Relaxed structures from a DFT study of the aqueous cleavage of the In-O bond of InCl2(H2O)-OIn(OH)2(H2O) (a cluster model of In2O3) by H2O2 (keeping its O-O bond); 3 further explicit waters

They can include metastable forms and fragments. Learned potentials proposed many of the starting structures.

The reactants' complex (2 Cl, 14 H, 2 In and 10 O atoms, singlet), relaxed in B3LYP-D4 in a continuum of water:
28
pbc="F F F"
O 0.363 1.632 1.19
In 1.744 0.055 0.53
O 3.734 0.457 0.82
O 1.601 -0.663 2.69
O 1.441 0.96 -1.421
In -0.387 1.228 -2.482
O -1.4 1.427 -0.608
Cl 0.698 0.473 -4.587
Cl -1.071 3.443 -3.244
O -1.612 -1.761 -0.423
O -2.14 -0.8 0.513
O 0.901 -1.764 -0.023
O -1.764 -0.521 -2.741
O -0.995 -1.018 3.007
H -0.414 1.649 0.509
H 4.072 0.954 0.06
H 0.63 -0.825 2.892
H 1.911 -0.009 3.338
H -2.101 2.094 -0.654
H 2.145 0.701 -2.036
H -1.905 0.091 0.084
H -1.262 -1.876 3.37
H 1.101 -2.434 0.649
H -0.596 -1.767 -0.229
H -1.753 -1.076 -1.899
H -1.512 -1.114 -3.468
H -0.029 1.443 2.059
H -1.398 -0.978 2.103

The products' complex (2 Cl, 14 H, 2 In and 10 O atoms, singlet), relaxed in B3LYP-D4 in a continuum of water:
28
pbc="F F F"
O -1.175 3.399 1.502
In -0.572 1.529 0.903
O 0.586 1.451 -0.847
O -2.468 1.257 -0.388
O -1.216 -0.137 1.987
In 1.462 -2.048 0.031
O -0.659 -2.119 0.526
Cl 1.983 -2.964 2.271
Cl 2.189 -3.835 -1.427
O 2.692 -0.382 0.53
O 3.067 0.493 -0.562
O 1.396 1.305 2.005
O 0.679 -0.907 -1.802
O -2.053 -1.115 -1.64
H -0.479 3.81 2.037
H 0.332 2.15 -1.468
H -2.579 1.965 -1.043
H -2.391 0.414 -0.911
H -0.9 -1.338 1.176
H -2.181 -0.112 2.082
H 2.225 1.003 -0.719
H -2.648 -1.516 -2.291
H 1.944 0.602 1.513
H 0.602 0.077 -1.511
H 1.289 -0.923 -2.557
H 1.277 0.973 2.909
H -1.239 -1.955 -0.254
H -1.164 -1.075 -2.055

An intermediate (2 Cl, 14 H, 2 In and 10 O atoms, singlet), relaxed in B3LYP-D4 in a continuum of water:
28
pbc="F F F"
O -0.7 3.444 1.81
In -0.167 1.808 0.708
O 0.851 1.633 -1.105
O -2.194 1.679 -0.358
O -0.405 -0.235 1.213
In 0.948 -1.761 0.401
O -1.081 -2.876 0.206
Cl 1.318 -2.664 2.687
Cl 2.014 -3.543 -0.95
O 2.648 -0.412 0.574
O 3.111 0.151 -0.683
O 1.858 1.734 1.735
O 0.311 -0.815 -1.619
O -2.368 -0.882 -1.237
H -1.608 3.701 1.591
H 0.657 2.342 -1.735
H -2.371 0.75 -0.672
H -2.937 1.914 0.223
H -1.719 -2.293 -0.273
H -0.46 -0.351 2.175
H 2.394 0.799 -0.908
H -1.458 -0.859 -1.619
H 2.249 0.855 1.379
H 0.514 0.184 -1.575
H 0.798 -1.176 -2.376
H 1.795 1.64 2.699
H -1.03 -3.696 -0.314
H -2.966 -1.07 -1.976

An intermediate (2 Cl, 14 H, 2 In and 10 O atoms, singlet), relaxed in B3LYP-D4 in a continuum of water:
28
pbc="F F F"
O -1.354 2.206 2.111
In -0.422 1.406 0.441
O 0.486 0.974 -1.41
O -2.401 1.651 -0.767
O -0.775 -0.704 0.791
In 0.662 -2.235 0.22
O -1.275 -3.562 0.122
Cl 1.042 -2.884 2.593
Cl 1.774 -4.14 -0.923
O 2.379 -0.896 0.273
O 2.777 -0.373 -1.025
O 1.632 1.273 1.383
O -0.022 -1.511 -1.835
O -0.018 3.642 -0.083
H -1.69 1.482 2.661
H 0.345 1.662 -2.076
H -2.565 0.906 -1.369
H -3.186 1.699 -0.195
H -2.066 -3.02 -0.038
H -1.074 -0.847 1.702
H 2.013 0.225 -1.255
H -0.124 4.233 0.681
H 2.003 0.378 1.033
H 0.121 -0.503 -1.816
H 0.531 -1.851 -2.556
H 1.588 1.196 2.349
H -1.26 -4.215 -0.598
H 0.881 3.806 -0.413

An intermediate (2 Cl, 14 H, 2 In and 10 O atoms, singlet), relaxed in B3LYP-D4 in a continuum of water:
28
pbc="F F F"
O -1.781 3.188 1.39
In -0.875 1.539 0.595
O -0.444 1.201 -1.426
O -2.997 0.65 0.312
O -0.415 -0.368 1.35
In 1.23 -1.685 0.772
O -0.432 -2.71 -0.403
Cl 2.842 -3.298 -0.215
Cl 0.941 -2.908 2.911
O 1.429 -0.527 -1.35
O 2.661 0.225 -1.394
O 1.185 2.096 1.306
O 2.558 -0.063 1.186
O -2.016 -0.951 -1.677
H -1.103 3.769 1.768
H -0.31 2.001 -1.956
H -3.657 1.301 0.027
H -2.919 -0.005 -0.425
H -1.023 -2.082 -0.911
H -1.211 -0.879 1.558
H 2.877 0.257 -0.415
H -2.406 -1.202 -2.528
H 1.621 2.761 0.749
H 0.708 0.201 -1.427
H 3.283 -0.28 1.79
H 1.796 1.273 1.31
H -0.096 -3.35 -1.053
H -1.449 -0.153 -1.843

An intermediate (2 Cl, 14 H, 2 In and 10 O atoms, singlet), relaxed in B3LYP-D4 in a continuum of water:
28
pbc="F F F"
O -1.369 2.721 1.637
In -0.755 1.621 -0.328
O -0.551 0.416 -2.071
O -3.07 1.473 -0.578
O -0.91 -0.105 0.934
In 0.283 -1.911 0.874
O 1.705 -3.744 0.45
Cl 0.467 -2.304 3.312
Cl -1.663 -3.359 0.376
O 0.536 -1.72 -1.467
O 1.932 -1.528 -1.798
O 1.381 1.683 0.37
O 2.071 -0.749 0.667
O -0.708 3.55 -1.096
H -1.004 3.62 1.696
H -0.074 0.88 -2.776
H -3.376 0.565 -0.744
H 1.24 -4.594 0.376
H -3.557 1.765 0.211
H -1.836 -0.308 1.133
H 2.762 -0.983 1.302
H -0.651 3.499 -2.062
H 1.736 0.728 0.517
H 0.078 -0.793 -1.766
H 1.971 2.107 -0.271
H 2.27 -1.171 -0.922
H -1.057 2.261 2.434
H 2.148 -3.62 -0.408

The products' complex (2 Cl, 14 H, 2 In and 10 O atoms, singlet), relaxed in B3LYP-D4 in a continuum of water:
28
pbc="F F F"
O 3.492 -1.135 1.063
In -1.605 1.425 -0.228
O 0.467 1.722 -0.215
O -1.618 2.289 -2.409
O -1.429 0.616 1.855
In 1.42 -2.054 0.589
O -0.727 -2.402 0.069
Cl 1.332 -3.676 2.47
Cl 2.361 -3.623 -1.065
O 0.882 -0.442 1.955
O 1.76 0.711 1.852
O -2.085 -0.484 -0.908
O 1.419 -0.525 -1.1
O -2.991 2.817 0.357
H 3.172 -0.243 1.356
H 0.74 2.523 -0.687
H -0.985 1.852 -3.003
H -2.48 2.217 -2.853
H -1.254 -2.74 0.811
H -0.522 0.132 1.933
H 1.346 1.222 1.095
H -3.233 3.373 -0.399
H -2.112 -0.038 2.071
H 0.887 -0.812 -1.858
H 1.056 0.38 -0.827
H -2.083 -0.52 -1.876
H -1.26 -1.608 -0.33
H 4.049 -0.979 0.283

The reactants' complex (2 Cl, 14 H, 2 In and 10 O atoms, singlet), relaxed in B3LYP-D4 in a continuum of water:
28
pbc="F F F"
O 0.644 -1.053 -1.437
In 0.061 -1.645 0.499
O -1.471 -2.958 0.894
O 1.455 -0.971 1.898
O -1.112 0.228 0.505
In -0.179 2.207 0.506
O 0.926 1.479 2.324
Cl 1.1 4.324 0.501
Cl -2.182 3.068 1.696
O -2.412 -0.314 -1.771
O -1.333 0.146 -2.615
O -1.014 2.572 -1.575
O 1.462 1.315 -0.778
O 1.346 -3.591 0.26
H 1.226 -1.689 -1.879
H -2.304 -2.463 0.937
H 1.245 0.38 -1.102
H 2.303 1.248 -0.299
H 1.178 0.481 2.212
H -1.747 0.21 1.239
H -0.537 -0.385 -2.272
H 0.966 -4.223 -0.373
H -2.074 -0.065 -0.862
H -1.13 1.701 -2.057
H -1.887 2.998 -1.579
H 1.471 -1.534 2.686
H 1.751 1.959 2.498
H 2.249 -3.423 -0.057
